Calculated properties

An ordered monolayer of the carboxylic acid C12H24O2 (R-COOH → RCOO* + ½ H2, R = undecyl) on clean Co(0001) (coverage 4.76 molecules nm⁻², 1 per surface cell) was studied in rev-vdW-DF2 (remark: this kind of calculation missed its lab check; such tilts were far too large), where its chain tilt angle from the surface normal equals 33 °.
An ordered monolayer of the thiol C11H24OS (R-SH → RS* + ½ H2, R = 11-hydroxyundecyl) on clean Ru(0001) (coverage 3.97 molecules nm⁻², 1 per surface cell) was studied in rev-vdW-DF2 (remark: this kind of calculation missed its lab check; such tilts were far too large), where its chain tilt angle from the surface normal equals 47 °.
Within rev-vdW-DF2, an ordered monolayer of the carboxylic acid C12H22O2 (R-COOH → RCOO* + H*, R = undec-10-enyl, H* on a surface anion) on bare α-Al2O3(0001) (5.11 molecules per nm², 1 per cell) (remark: this kind of calculation missed its lab check; such tilts were far too large) is found to have a chain tilt angle from the surface normal of 28 °.
Within rev-vdW-DF2, an ordered monolayer of the phosphonic acid C8H19O3P (R-PO(OH)2 → RPO3H* + H*, R = octyl, H* on a surface anion) on clean (001) surface of monoclinic WO₃ (coverage 1.84 molecules nm⁻², 1 per surface cell) (remark: this kind of calculation missed its lab check; such tilts were far too large; protons moved, so the layer isn't quite the equation's product) is found to have a chain tilt angle from the surface normal of 71 °.
An ordered monolayer of the carboxylic acid C9H18O2 (R-COOH → RCOO* + ½ H2, R = octyl) on bare Ag(111) (4.63 molecules per nm², 1 per cell) was studied in rev-vdW-DF2 (remark: this kind of calculation missed its lab check; such tilts were far too large), where its chain tilt angle from the surface normal equals 38 °.
Within rev-vdW-DF2, an ordered monolayer of the thiol C12H10S (R-SH → RS* + ½ H2, R = biphenyl-4-yl) on clean Cu(111) (coverage 3.64 molecules nm⁻², 1 per surface cell) (remark: this kind of calculation missed its lab check; without the metal adatoms that real thiolates bind; such tilts were far too large) is found to have a chain tilt angle from the surface normal of 40 °.
Within rev-vdW-DF2, an ordered monolayer of the thiol C10H5F17S (R-SH → RS* + H*, R = 1H,1H,2H,2H-perfluorodecyl, H* on a surface anion) on bare (111)-oriented Cu₂O surface (coverage 1.61 molecules nm⁻², 1 per surface cell) (remark: this kind of calculation missed its lab check; such tilts were far too large; a non-stoichiometric surface may be more stable; includes a rearrangement of the surface) is found to have a chain tilt angle from the surface normal of 71 °.
An ordered monolayer of the alkyne C10H18 (R-C≡CH → RCC* + ½ H2, R = octyl) on clean Mo(110) (coverage 4.77 molecules nm⁻², 1 per surface cell) was studied in rev-vdW-DF2 (remark: this kind of calculation missed its lab check; such tilts were far too large), where its chain tilt angle from the surface normal equals 36 °.
Within rev-vdW-DF2, an ordered monolayer of the thiol C11H24S (R-SH → RS* + ½ H2, R = undecyl) on bare Pt(111) (3.75 molecules per nm², 1 per cell) (remark: this kind of calculation missed its lab check; such tilts were far too large) is found to have a chain tilt angle from the surface normal of 48 °.
Within rev-vdW-DF2, an ordered monolayer of the phosphonic acid C10H6F17O3P (R-PO(OH)2 → RPO3* + H2, R = 1H,1H,2H,2H-perfluorodecyl) on clean W(110) (coverage 3.54 molecules nm⁻², 1 per surface cell) (remark: this kind of calculation missed its lab check; such tilts were far too large) is found to have a chain tilt angle from the surface normal of 31 °.
Within rev-vdW-DF2, an ordered monolayer of the carboxylic acid C19H38O2 (R-COOH → RCOO* + H*, R = octadecyl, H* on a surface anion) on TiO₂(101) (anatase, clean surface) (coverage 2.58 molecules nm⁻², 1 per surface cell) (remark: this kind of calculation missed its lab check; such tilts were far too large) is found to have a chain tilt angle from the surface normal of 63 °.
Within rev-vdW-DF2, an ordered monolayer of the aminosilane C22H49NSi (O-H* + R-SiMe2(NMe2) → O-SiMe2R* + HNMe2, R = octadecyl) on 4H-SiC(0001), with one OH on each top Si atom (coverage 2.44 molecules nm⁻², 1 per surface cell) (remark: this kind of calculation missed its lab check; on the hexagonally stacked one of this polytype's two terraces; such tilts were far too large) is found to have a chain tilt angle from the surface normal of 63 °.
Within rev-vdW-DF2, an ordered monolayer of the thiol C12H26S (R-SH → RS* + ½ H2, R = dodecyl) on clean Au(111) (coverage 4.58 molecules nm⁻², 1 per surface cell) (remark: this kind of calculation missed its lab check; without the metal adatoms that real thiolates bind; such tilts were far too large; without the herringbone reconstruction) is found to have a chain tilt angle from the surface normal of 38 °.
An ordered monolayer of the thiol C4H10S (R-SH → RS* + ½ H2, R = butyl) on clean Ni(111) (coverage 4.81 molecules nm⁻², 1 per surface cell) was studied in rev-vdW-DF2 (remark: this kind of calculation missed its lab check; such tilts were far too large), where its chain tilt angle from the surface normal equals 30 °.
An ordered monolayer of the thiol C18H38S (R-SH → RS* + ½ H2, R = octadecyl) on clean Ir(111) (coverage 3.93 molecules nm⁻², 1 per surface cell) was studied in rev-vdW-DF2 (remark: this kind of calculation missed its lab check; such tilts were far too large), where its chain tilt angle from the surface normal equals 47 °.
Within rev-vdW-DF2, an ordered monolayer of the thiol C12H10S (R-SH → RS* + H*, R = biphenyl-4-yl, H* on a surface anion) on clean (1̄11) surface of monoclinic ZrO₂ (coverage 2.25 molecules nm⁻², 1 per surface cell) (remark: this kind of calculation missed its lab check; such tilts were far too large) is found to have a chain tilt angle from the surface normal of 58 °.
Within rev-vdW-DF2, an ordered monolayer of the carboxylic acid C5H10O2 (R-COOH → RCOO* + H*, R = butyl, H* on a surface anion) on clean (001) surface of monoclinic HfO₂ (coverage 3.79 molecules nm⁻², 1 per surface cell) (remark: this kind of calculation missed its lab check; such tilts were far too large; includes a rearrangement of the surface) is found to have a chain tilt angle from the surface normal of 56 °.